{"compound": "MoWS6", "space_group": "C2/m", "method": "HISS", "remark": "doubtful: the cell and its end members may not have kept one structure", "mixing energy relative to MoS₃ and WS₃ in the Imma structure [meV per atom]": -10.01}
{"compound": "GaAl4As2P3", "space_group": "I-4m2", "method": "TM", "average volume per atom [A^3/atom]": 21.1}